formula & space group & system & theory & result \\
\hline
Ba$_{4}$SnSb & I4$_{1}$/amd & tin-119 Mössbauer spectra & r²SCAN & δ(Sn) relative to CaSnO$_{3}$ or SnO$_{2}$ 1.88 mm/s; quadrupole splitting ΔE$_{Q}$ of Sn -0.02 mm/s \\
Li3Y3SnS8 & R-3m & 119Sn Mössbauer spectrum & r²SCAN & δ(Sn) relative to CaSnO$_{3}$ or SnO$_{2}$ 1.04 mm/s; quadrupole splitting ΔE$_{Q}$ of Sn 0.11 mm/s; Sn-site V$_{zz}$ -1.34 ×10²¹ V/m²; Sn quadrupolar asymmetry parameter η$_{Q}$ 0.00 \\
Cu2HgSnTe2Se2 & C2 & 119Sn Mössbauer spectrum & r2SCAN+rVV10 & δ(Sn) relative to CaSnO$_{3}$ or SnO$_{2}$ 2.02 mm/s; quadrupole splitting ΔE$_{Q}$ of Sn 0.20 mm/s; Sn-site V$_{zz}$ -2.41 ×10²¹ V/m²; Sn quadrupolar asymmetry parameter η$_{Q}$ 0.03 \\
Ag$_{2}$AlSn & P4/mmm & tin-119 Mössbauer spectra & r²SCAN & δ(Sn) relative to CaSnO$_{3}$ or SnO$_{2}$ 2.69 mm/s; quadrupole splitting ΔE$_{Q}$ of Sn -0.78 mm/s; Sn-site V$_{zz}$ 9.38 ×10²¹ V/m²; Sn quadrupolar asymmetry parameter η$_{Q}$ 0.00 \\
La$_{2}$ZnSn & Fm-3m & tin-119 Mössbauer spectra & r²SCAN & δ(Sn) relative to CaSnO$_{3}$ or SnO$_{2}$ 2.01 mm/s; quadrupole splitting ΔE$_{Q}$ of Sn 0.00 mm/s \\
Y$_{3}$Sn$_{2}$Si$_{2}$ & C2/m & tin-119 Mössbauer spectra & r²SCAN & δ(Sn) relative to CaSnO$_{3}$ or SnO$_{2}$ 1.88 mm/s; quadrupole splitting ΔE$_{Q}$ of Sn 1.14 mm/s; Sn-site V$_{zz}$ -13.7 ×10²¹ V/m²; Sn quadrupolar asymmetry parameter η$_{Q}$ 0.21 \\
Pd5SnP & P4/mmm & 119Sn Mössbauer spectrum & r²SCAN & δ(Sn) relative to CaSnO$_{3}$ or SnO$_{2}$ 1.58 mm/s; quadrupole splitting ΔE$_{Q}$ of Sn -0.24 mm/s; Sn-site V$_{zz}$ 2.86 ×10²¹ V/m²; Sn quadrupolar asymmetry parameter η$_{Q}$ 0.00 \\
Y$_{3}$SnTe$_{2}$ & C2/c & tin-119 Mössbauer spectra & r2SCAN+rVV10 & δ(Sn) relative to CaSnO$_{3}$ or SnO$_{2}$ 1.84 mm/s; quadrupole splitting ΔE$_{Q}$ of Sn 0.15 mm/s; Sn-site V$_{zz}$ -1.86 ×10²¹ V/m²; Sn quadrupolar asymmetry parameter η$_{Q}$ 0.17 \\